CaTi2Ir2 (space group I4/mmm, tetragonal) was studied in PET-OMat-S (machine-learned potential), where its ΔEf equals -0.7 eV per atom.
Within SOGGA, TiReSeTe3 (space group P3m1, trigonal) (remark: doubtful: it includes the strain energy of another functional's geometry) is found to have a ΔEf of -0.3 eV per atom.
Within DFT-LDA, antiperovskite Ti3InN (remark: doubtful: it includes the strain energy of another functional's geometry) is found to have a ΔEf of -1.1 eV per atom.
Within r²SCAN, Li2SrCaAs2 (space group P-3m1) is found to have a ΔEf of -1.2 eV per atom.
Within r²SCAN, Sc3PdAl3Si2 (space group P-62m) is found to have a ΔEf of -0.8 eV per atom.
Within GGA-PBEsol, RbNa2Bi (space group Fm-3m) is found to have a ΔEf of -0.4 eV per atom.
Ba2In (space group I4/mcm, tetragonal) was studied in GGA-PBEsol, where its ΔEf equals -0.3 eV per atom.
Within LAK, Sc2PAs (space group R-3m) (remark: doubtful: it includes the strain energy of another functional's geometry) is found to have a ΔEf of -1.5 eV per atom.
Within r²SCAN, PdCuS2 (space group Pmna, orthorhombic) is found to have a ΔEf of -0.4 eV per atom.
Within SevenNet-0 (machine-learned potential), CdSnAsSb (space group Cc, monoclinic) is found to have a ΔEf of -0.1 eV per atom.
Within GGA-PBEsol, RbHgBiBr3Cl3 (space group P1, triclinic) is found to have a ΔEf of -1.1 eV per atom.
Within optB86b-vdW, B2AsP (space group Cm, monoclinic) is found to have a ΔEf of -0.2 eV per atom.
Ca2Cu3 (space group P-3m1) was studied in PET-MAD-S 1.6 (machine-learned potential), where its ΔEf equals -0.1 eV per atom.
Within r²SCAN+SOC, HfTaIr4Zn2 (space group P4/mmm) (remark: doubtful: it includes the strain energy of another functional's geometry) is found to have a ΔEf of -0.7 eV per atom.
Hg3ZnS4 (space group R3m) was studied in GGA-PBEsol, where its ΔEf equals -0.3 eV per atom.
Within r²SCAN, Pt2Pd2Co3Ni (space group C2/m, monoclinic) is found to have a ΔEf of -0.1 eV per atom.
Within PET-MAD-S 1.6 (machine-learned potential), SrCa3Te4 (space group Cmmm) is found to have a ΔEf of -2.0 eV per atom.
Within BEEF-vdW, YLu3Co4C4 (space group I-42m, tetragonal) is found to have a ΔEf of -0.3 eV per atom.
Within GGA-PBEsol, ordered PbSe0.5Te0.5 (space group Pmm2, orthorhombic) is found to have a ΔEf of -0.4 eV per atom.
Within GGA-PBEsol, CaGeO (space group P4/nmm, tetragonal) is found to have a ΔEf of -1.7 eV per atom.
Within GGA-PBEsol, MgCu2SiTe4 (space group I-42m, tetragonal) is found to have a ΔEf of -0.2 eV per atom.
Mo3Ni2 (space group C2/m, monoclinic) was studied in rev-vdW-DF2 (remark: doubtful: it includes the strain energy of another functional's geometry), where its ΔEf equals 0.0 eV per atom.
Within r²SCAN+rVV10, Hf6TeSe3 (space group Amm2) (remark: doubtful: it includes the strain energy of another functional's geometry) is found to have a ΔEf of -1.0 eV per atom.
HgPbO3 (space group R3c) was studied in r²SCAN, where its ΔEf equals -0.7 eV per atom.